Calculated properties

According to GGA-PBEsol, MgIn2GeO6 (space group R-3) has a K0 of 137 GPa.